First-principles data

CsY$_{2}$F$_{7}$ [No. 65], v$_\text{F}$[0] center (site 2 of 3), 40 atoms per supercell, pure elements as reference
functional: r2SCAN+D3(BJ)
ΔE$_{f}$: 6.95 eV

MgCd$_{3}$Zn$_{2}$O$_{6}$ [No. 6], Zn$_\text{Cd}$[0] center (site 2 of 3), 24 atoms per supercell, pure elements as reference
functional: r2SCAN+D4
ΔE$_{f}$: -0.97 eV

monoclinic V$_{6}$C$_{5}$ [No. 12], Va$_\text{C}$[0] center (site 2 of 3), V-rich environment, 33 atoms per supercell
functional: r²SCAN
ΔE$_{f}$: 0.15 eV

CdZn7SeTe7 [Pm], neutral H interstitial, 32-atom cell, from the pure elements
functional: SG4
remark: doubtful: it includes the strain energy of another functional's geometry
ΔE$_{f}$: 1.83 eV

TiTa$_{2}$NbCo$_{8}$ [No. 25], Co$_\text{Ta}$[0] center (next to 12 Co, 2 Nb and 2 Ta), 24 atoms per supercell, pure elements as reference
functional: PBEsol
ΔE$_{f}$: 0.87 eV

Au$_{3}$In [No. 221], v$_\text{Au}$[0] center, Au-rich environment, 32 atoms per supercell
functional: PET-OMat-S (machine-learned potential)
ΔE$_{f}$: -0.03 eV

MgSc$_{2}$Br$_{6}$ [No. 12], Sc$_\text{i}$[0] center, 27 atoms per supercell, pure elements as reference
functional: r2SCAN+rVV10
ΔE$_{f}$: 1.51 eV

NaPdTl$_{2}$F$_{6}$ [No. 139], Pd$_\text{i}$[0] center, 30 atoms per supercell, pure elements as reference
functional: SevenNet-0 (machine-learned potential)
remark: doubtful
ΔE$_{f}$: 1.06 eV

ordered WS$_{1.5}$Se$_{0.5}$ [No. 44], Se$_\text{W}$[0] center (next to 4 S and 2 Se), 24 atoms per supercell, pure elements as reference
functional: rVV10
ΔE$_{f}$: 5.63 eV

W$_{3}$MoSe$_{5}$Te$_{3}$ [No. 1], v$_\text{W}$[0] center (next to 3 Se and 3 Te), 24 atoms per supercell, pure elements as reference
functional: rVV10
remark: doubtful: it relaxed to a cell whose proportions differ from the given one's by over 8%
ΔE$_{f}$: 2.62 eV

Ir$_{2}$ZnAl [No. 123], v$_\text{Ir}$[0] center, 32 atoms per supercell, pure elements as reference
functional: r²SCAN
ΔE$_{f}$: 1.77 eV

SrPb3S4 [Cmmm], neutral Pb vacancy (site 1 of 2), 32-atom cell, from the pure elements
functional: WC
remark: doubtful: it includes the strain energy of another functional's geometry
ΔE$_{f}$: 3.33 eV

Ca$_{2}$MnPt$_{4}$Ga$_{3}$ [No. 115], Ca$_\text{Pt}$[0] center (site 2 of 3), 30 atoms per supercell, pure elements as reference
functional: PBEsol
ΔE$_{f}$: 2.08 eV

ordered Ba$_{0.5}$Ca$_{0.5}$N$_{2}$ [No. 5], v$_\text{Ca}$[0] center, 24 atoms per supercell, pure elements as reference
functional: HSE06
remark: doubtful: it includes the strain energy of another functional's geometry
ΔE$_{f}$: 2.35 eV

β-KP$_{2}$SbSe$_{6}$ [No. 4], v$_\text{P}$[0] center (site 2 of 2), 40 atoms per supercell, pure elements as reference
functional: HSE06
ΔE$_{f}$: 1.83 eV

Zr$_{7}$In [No. 225], v$_\text{In}$[0] center, In-rich environment, 32 atoms per supercell
functional: PBEsol
ΔE$_{f}$: 3.32 eV

Hf3Zr4TiN8 [Cm], neutral Hf vacancy (site 3 of 3), 48-atom cell, from the pure elements
functional: HSE06
remark: doubtful: it includes the strain energy of another functional's geometry
ΔE$_{f}$: 2.09 eV

SrAl [Cmcm], neutral Al vacancy (10-fold site), 32-atom cell, Al-rich
functional: r²SCAN
ΔE$_{f}$: 1.21 eV

ZrTiO4 [I41md], neutral Zr vacancy, 36-atom cell, from the pure elements
functional: r2SCAN-L
remark: doubtful: it includes the strain energy of another functional's geometry
ΔE$_{f}$: 16.41 eV

AuInSb [P3m1], neutral Au vacancy, 27-atom cell, from the pure elements
functional: LDA
remark: doubtful: it includes the strain energy of another functional's geometry
ΔE$_{f}$: 0.40 eV

BaLaZnNbO$_{6}$ [No. 1], v$_\text{O}$[0] center (site 5 of 6), 40 atoms per supercell, pure elements as reference
functional: HSE06
ΔE$_{f}$: 5.37 eV

TiMo2TaSi4 [Pmm2], neutral Si vacancy (next to 2 Mo, 6 Si, 2 Ta and 2 Ti), 32-atom cell, from the pure elements
functional: rSCAN
remark: doubtful: it includes the strain energy of another functional's geometry
ΔE$_{f}$: 1.76 eV

ordered MoS$_{1.5}$Te$_{0.5}$ [No. 10], v$_\text{S}$[0] center (site 1 of 3), 24 atoms per supercell, pure elements as reference
functional: PET-OMat-S+D3(BJ) (machine-learned potential)
ΔE$_{f}$: 3.71 eV

HfNiGe$_{2}$ [No. 129], Ge$_\text{i}$[0] center, 32 atoms per supercell, pure elements as reference
functional: MACE-MPA-0 (machine-learned potential)
ΔE$_{f}$: 2.84 eV

Y$_{2}$CSe [No. 194], v$_\text{C}$[0] center, 32 atoms per supercell, pure elements as reference
functional: PBEsol
ΔE$_{f}$: 1.00 eV

Ga$_{3}$AlN$_{3}$P [No. 156], v$_\text{N}$[0] center (site 2 of 6), 48 atoms per supercell, pure elements as reference
functional: PBEsol
ΔE$_{f}$: 5.29 eV

Ti$_{2}$FeIr$_{2}$PdAl$_{2}$ [No. 115], Fe$_\text{Al}$[0] center, 32 atoms per supercell, pure elements as reference
functional: PBEsol
ΔE$_{f}$: 1.93 eV

In$_{6}$Ga$_{2}$Se$_{7}$S [No. 156], In$_\text{i}$[0] center, 48 atoms per supercell, pure elements as reference
functional: PBEsol+D3
remark: doubtful: it includes the strain energy of another functional's geometry
ΔE$_{f}$: 0.95 eV

ScInGaN$_{3}$ [No. 156], v$_\text{Sc}$[0] center (site 1 of 2), 36 atoms per supercell, pure elements as reference
functional: r2SCAN-L
remark: doubtful: it includes the strain energy of another functional's geometry
ΔE$_{f}$: 9.48 eV

Cd$_{3}$Zn$_{2}$S$_{3}$Se$_{2}$ [No. 44], v$_\text{Cd}$[0] center (next to 2 S and 2 Se), 30 atoms per supercell, pure elements as reference
functional: PET-OMAD-S (machine-learned potential)
ΔE$_{f}$: 3.06 eV

KNaTeBr$_{6}$ [No. 149], Br$_\text{i}$[0] center, 27 atoms per supercell, pure elements as reference
functional: HSE06
remark: doubtful: it includes the strain energy of another functional's geometry
ΔE$_{f}$: 0.87 eV

Zr2Ge3SiN8 [Imm2], neutral N vacancy (next to 3 Ge), 28-atom cell, from the pure elements
functional: vdW-DF3-opt2
remark: doubtful: it includes the strain energy of another functional's geometry
ΔE$_{f}$: 1.22 eV